Simulation summary

Q: What does PBEsol give for a single Zn adatom on W(110) (remark: the same calculation in r2SCAN+rVV10 missed its lab check on metal adatoms)?
A: The E_b of the adatom relative to the free atom (negative = bound) is -1.868 eV.

Task: estimate the PBEsol result for a single tungsten adatom on the (111) surface of copper with quarter-monolayer iodine coverage (remark: the same calculation in r2SCAN+rVV10 missed its lab check on metal adatoms; a lower site was missed; the adatom is only metastable, as it can enter the surface; the adatom is metastable, as it's lower once it enters or rearranges the surface; functionals disagree on its spin; the added element's arrangement is assumed).
Answer: E_b of the adatom relative to the free atom (negative = bound) -5.250 eV

Q: What does PBEsol give for a lone Co adatom on two epitaxial Ru monolayers strained to the in-plane lattice of the underlying Rh(111) (remark: the same calculation in r2SCAN+rVV10 missed its lab check on metal adatoms; the added element's arrangement is assumed)?
A: The E_b of the adatom relative to the free atom (negative = bound) is -4.679 eV.

Task: estimate the RPBE result for a single Ru adatom on a pseudomorphic Mo bilayer on Ru(0001) (remark: the same calculation in r2SCAN+rVV10 missed its lab check on metal adatoms; the adatom is partly embedded, or the surface buckles under it; the added element's arrangement is assumed).
Answer: E_b of the adatom relative to the free atom (negative = bound) -5.467 eV